Computed values

[vdW-DF-cx] IrRhCo2 (P3m1) (remark: doubtful: the average over energy may be far from the value at the Fermi level itself, and can even change the other way): electronic density of states near the Fermi level (within about 0.2 eV) = 1.072 states/eV per atom